Computed values

compound, symmetry, system, functional, DOS within ~0.2 eV of EF [states/eV per atom], spin polarization near the Fermi level [%], highest spin moment of any atom [μ_B]
Co3CuPt, R3m, external pressure of 7.5 GPa, r2SCAN, 0.684, -60.06, 1.958